Crystal	Space group	Functional	Remark	Magnetic moment per atom [μB/atom]
Li2PtS3	P-31m	r²SCANh	-	0.00
Cr₃Mn₂	P4̄2₁m	r²SCAN+rVV10	-	0.30
Ca₃O₂	P3̄m1	r2SCAN	-	0.00
Zr₆Si	Cmme	r2SCAN	-	0.00
TlYNbO₂	P1̄	r2SCAN	-	0.00
Nb3Fe2Pd	Fd-3m	PBEsol	-	0.00
ZnGa₆PbAs₈	F4̄3m	r2SCAN	-	0.00
Ag4MnO3S	P-1	r²SCAN+rVV10	the magnetic order is undecided	0.02
Ni2Pd3Cu2Au	P-4m2	r2SCAN	-	0.30
Li22Cu4O13	C2/m	r2SCAN	-	0.00
Gd₃In₅S₁₂	P3m1	r2SCAN	-	0.00
Y₂Mn₂O₅	P4̄m2	r²SCAN+U	-	0.00